* ZrSiC2 (No. 186): DFT (LDA) electron effective mass m* 0.21 mₑ
* CaMg2P2 (I4/mmm): DFT (LDA) (remark: doubtful) electron effective mass m* 0.28 mₑ
* LiCa2AgCl6 (R3), at 0.5 GPa: vdW-DF electron effective mass m* 0.57 mₑ
* chalcopyrite magnesium silicon phosphide (No. 122), +1% uniaxial strain along [100], other dimensions held: DFT-r2SCAN electron effective mass m* 0.35 mₑ
* Mg2CdSn3O6 (No. 8), +6.75% shear strain between [100] and [010]: HSE06+D3 electron effective mass m* 0.29 mₑ
* CdAlPS (R3m): OFR2 electron effective mass m* 0.18 mₑ
* In6Al3GaP10 (No. 6), -1.5% biaxial strain in the (100) plane: DFT-r2SCAN electron effective mass m* 0.21 mₑ
* Al6BAs7 (No. 160), +2.25% biaxial strain in the (0001) plane: DFT-r2SCAN electron effective mass m* 0.10 mₑ
* SnPb2TeO4Br2 (No. 38), -1.2% biaxial strain in the (100) plane: DFT-r2SCAN electron effective mass m* 0.34 mₑ
* mercurous iodide (No. 139), at 1 GPa: BEEF-vdW electron effective mass m* 0.19 mₑ
* silver indium selenide (No. 84): DFT-r2SCAN electron effective mass m* 0.41 mₑ
* germanium ditelluride (No. 92): DFT-r2SCAN electron effective mass m* 0.52 mₑ
* Li2PbSnS2Se2 (No. 113): DFT-PBEsol electron effective mass m* 0.54 mₑ
* MgHg2ZnTe4 (P-4m2), -1% uniaxial strain along [001]: DFT-r2SCAN electron effective mass m* 0.07 mₑ
* InGa7Se7S (No. 156), +1% biaxial strain in the (0001) plane: r2SCAN+D3(BJ) electron effective mass m* 0.15 mₑ
* Rb2BaSiSe4 (I-42m): DFT-PBEsol electron effective mass m* 0.29 mₑ
* C3H20N4O10 (Fmm2), at 3 GPa: PBEsol+D3 electron effective mass m* 1.74 mₑ
* barium orthostannate (No. 70): DFT-r2SCAN electron effective mass m* 0.43 mₑ
* ordered Sn0.5Ge0.5Se (No. 6), -0.75% uniaxial strain along [010]: r2SCAN+rVV10 electron effective mass m* 0.34 mₑ
* selenium (No. 15): rev-vdW-DF2 electron effective mass m* 0.25 mₑ
* MgCu2SiSSe3 (Cm), -0.8% biaxial strain in the (001) plane: DFT-HSE06 electron effective mass m* 0.20 mₑ
* Al2TaNbO8 (Cm): revTPSS electron effective mass m* 1.43 mₑ
* C10H8Br2Cl2N2Pd (No. 2), at 2 GPa: DFT (LDA) (remark: doubtful) electron effective mass m* 5.26 mₑ
* anti-La2O3-type magnesium nitride, -3% biaxial strain in the (11-20) plane: DFT-r2SCAN electron effective mass m* 0.22 mₑ